Within r2SCAN ΔSCF on r2SCAN+rVV10 geometries, a Si atom (in a molecule with no bond to the surface; bonded to H and 3 N) of intact adsorbed SiH(NMe2)3 on (101) surface of α-cristobalite SiO2 with a single-silanol density of 4.9 nm⁻² (surface concentration Γ = 0.61 nm⁻²) (remark: not checked against measurements) is found to have a core-level Si 2p3/2 binding-energy shift (relative to Si bonded to H and 3 N in gaseous SiH(NMe2)3) of 0.07 eV, an initial-state part of the Si 2p3/2 shift (relative to Si bonded to H and 3 N in gaseous SiH(NMe2)3) of 0.69 eV and a final-state (screening) part of the Si 2p3/2 shift (relative to Si bonded to H and 3 N in gaseous SiH(NMe2)3) of -0.62 eV.
A Si atom (bonded to 3 H and N; one of 3 alike) of intact adsorbed trisilylamine on amorphous Al2O3 bearing 7.2 fluorine atoms per square nanometer (surface concentration Γ = 0.90 nm⁻²) was studied in HSE06 ΔSCF on r2SCAN+rVV10 geometries (remark: not checked against measurements; one small patch, and a learned potential made the glass; the surface is metastable, as it has a lower form), where its Si 2p3/2 XPS chemical shift vs. the Si atom bonded to 3 H and N in the free SiH3(NSi2H6) molecule equals 0.80 eV.
Within r2SCAN ΔSCF on r2SCAN+rVV10 geometries, a Si atom (in C6H18N3Si; bonded to 3 N, and to Ru of the surface) of reacted SiH(NMe2)3 (split into C6H18N3Si (on Ru) and H (on Ru)) on uncovered (0001) face of ruthenium (surface concentration Γ = 0.99 nm⁻²) (remark: not checked against measurements; other products may be lower) is found to have a core-level Si 2p3/2 binding-energy shift (relative to Si bonded to H and 3 N in gaseous SiH(NMe2)3, after adding the adsorbate-free surface's work function) of -0.42 eV, an initial-state part of the Si 2p3/2 shift (relative to Si bonded to H and 3 N in gaseous SiH(NMe2)3, after adding the adsorbate-free surface's work function) of 2.22 eV and a final-state (screening) part of the Si 2p3/2 shift (relative to Si bonded to H and 3 N in gaseous SiH(NMe2)3, after adding the adsorbate-free surface's work function) of -2.64 eV.